Computed values

Compound & Space group & System & Theory & Remark & Result \\
\hline
Al2LuLaO6 & I-42m, #121 & - & CHGNet 0.3.0 (machine-learned potential) & - & volume 10.6 Å³ per atom \\
Cr3GaN & Pm-3m & on the lattice of Co3GaN & LAK & - & net magnetic moment 1.25 μB per atom \\
TiP-type zirconium monoarsenide & P63/mmc, #194 & - & PET-OMat-S (machine-learned potential) & - & lowest optical phonon at the zone centre (negative if imaginary) 87.87 cm⁻¹ \\
ordered Mg1.5Zn1.5Al2N4 & C2, #5 & [010] axis strained uniaxially by -1.5% & DFT (PBEsol) & - & mean electron effective mass 0.23 electron masses \\
NbLiNCl & P-6m2, #187 & +0.8% (0001) biaxial strain & r2SCAN+D3(BJ) & - & density of states within about 0.2 eV of the Fermi level 0.505 states/eV per atom; energy relative to the unstrained cell 1.863 meV/atom; mean in-plane stress, positive in tension 2.931 GPa \\
rock-salt erbium monoantimonide & - & - & DFT (r2SCAN) & - & net magnetic moment 1.41 μB per atom \\
Al3Ti5N8 & C2/m, #12 & - & PET-OMat-S (machine-learned potential) & without LO-TO splitting & highest zone-center phonon frequency 676 cm⁻¹ \\
2H-tin(IV) sulfide & - & -2.4% (0001) biaxial strain & PET-OMat-S+D3(BJ) (machine-learned potential) & - & volume 22.3 Å³ per atom \\